Simulation summary

Task: estimate the r2SCAN ΔSCF result for the O atom (of those within 4 Å) whose 1s level changes most at interstitial H (charge -1) in amorphous indium zinc oxide with an atomic In:Zn ratio of 1:3 (remark: not checked against measurements; a learned potential made the glass; some sites may ionize in a larger cell; some sites aren't minima in HSE06; some sites include a lasting rearrangement of the glass; most sites probably have a lower form).
Answer: scatter (1σ) of the core-level O 1s binding-energy shift (over 28 sites) 0.33 eV